DFT results

Formula	Symmetry	System	Functional	Calculated band gap [eV]
CaFe2Si2	I4/mmm, #139	uniaxial [100] strain of -1%	HSE12	0.0
VMoSi	Ima2	on the lattice of TiMoSi	DFT-HSE06	0.0